Calculated properties

formula	system	method	remark	result
amorphous InGaZnO$_{4}$ quenched at 270 K/ps	O atom (neighbours Zn at 1.93 Å (which has 4 O), In at 2.09 Å (4 O), In at 2.13 Å (5 O); 2.8 Å from the defect) at an O vacancy (charge +1; the missing O was bonded to 2 In and 1 Ga; nearest metals Ga at 2.0 Å, In at 2.3 Å, In at 2.6 Å, Zn at 2.8 Å and In at 3.1 Å)	HSE06 on r2SCAN geometries	a learned potential made the glass; this form is never the stable one in HSE06	local s spin magnetization inside the PAW sphere 0.006 electrons; p-orbital spin population in the atom's PAW sphere 0.037 electrons
amorphous InGaO_x (In/Ga = 1/2)	O atom (neighbours Ga at 2.03 Å (which has 5 O), Ga at 2.07 Å (4 O), In at 2.13 Å (5 O), In at 2.24 Å (4 O); 2.48 Å from the defect) at an O vacancy holding one H (charge 0; as H on metal; the missing O was bonded to 3 In and 1 Ga; nearest metals Ga at 1.8 Å, In at 2.2 Å, In at 2.4 Å, In at 2.8 Å and Ga at 3.0 Å)	LAK on r2SCAN geometries	a learned potential made the glass; this form is never the stable one in HSE06	local s spin magnetization inside the PAW sphere 0.006 electrons; p-orbital spin population in the atom's PAW sphere 0.048 electrons
a-InGaZnO (In:Ga:Zn = 3:1:1)	H atom (neighbours In at 1.72 Å (which has 4 O), In at 2.18 Å (4 O); nearest O at 2.11 and 2.61 Å) at an O vacancy holding one H (charge 0; as H on metal; the missing O was bonded to 3 In and 1 Ga; nearest metals Ga at 1.6 Å, In at 2.3 Å, In at 2.5 Å, In at 3.6 Å and Ga at 3.8 Å)	LAK on r2SCAN geometries	a learned potential made the glass; it may ionize in a larger cell; this form is never the stable one in HSE06	local s spin magnetization inside the PAW sphere 0.022 electrons